Computed values

Calculations on adsorbed CH3CH(CH3)OH on chd-precovered (1.9 nm⁻²) Ru(0001) (1.59 nm² cell, chd: 1,3-cyclohexadiene) with rev-vdW-DF2 yield an adsorbate net charge from Bader charge analysis of -0.03 e, a change in work function due to adsorption of 0.00 eV and a top harmonic vibrational frequency of the adsorbed species of 3327 cm^-1.
Calculations on a ferroelectric o-phase (Pca21) ZrO2 (001) layer between two grounded Mo (110) contacts (8 cation planes thick, bcc Mo strained to fit the film, abrupt single-domain model, polarization counted from cubic fluorite, with 1/2 O removed and 1/2 N added for each outermost cation at its top interface, at the bottom electrode) with PBEsol on r²SCAN+rVV10 geometries (remark: the same calculation in r2SCAN+rVV10 missed its lab check; includes any change in the interface's bonding) yield an n-type SBH difference between polarization states (away from minus toward the electrode) of -0.03 eV.
Calculations on N_O in C-type yttria (net spin 0 μB at charge +1 and 1 μB at charge 0) with DD-r²SCAN (remark: one charge is never the lowest (negative U); the spin is unsure; a lower electronic state was found; such values missed their lab check) yield a reorganization energy in charge state +1, from the optimized geometry of charge state 0 of 2.13 eV and a reorganization energy in charge state 0, from the optimized geometry of charge state +1 of 4.66 eV.
Calculations on the reaction of HCl with Ga(OH)2(H2O)–AsH2 (model compound for GaAs) that cleaves the Ga–As linkage in aqueous solution (3 further explicit waters, etchant at 1 mol/L, its parts already together, a path on which the metal first binds the new group) with r²SCAN-D4/SMD//B3LYP-D4 (remark: this method missed its lab check; includes the metal's uptake of water; the metal may hold too few waters) yield a reactant-complex free energy at 25 °C, referenced to the free reactants of -29.7 kJ mol⁻¹, a relative Gibbs energy of TS1 (Ga-Cl formation, 25 °C, separated reactants taken as zero) of -8.5 kJ mol⁻¹, a G_rel of the 1st intermediate (intact bond, new metal-bound group other than H2O, T = 25 °C, referenced to separated reactants) of -54.5 kJ mol⁻¹, a free energy of the hydrogen-transfer transition state TS2 with respect to the isolated reactants at 25 °C of 13.6 kJ mol⁻¹, a ΔG(IM2) relative to isolated reactants (bond unbroken, new metal-bound group other than H₂O, T = 25 °C) of -18.0 kJ mol⁻¹ and a Gibbs energy ΔG of the post-reactive complex relative to the reactants at infinite separation (25 °C) of -37.1 kJ mol⁻¹.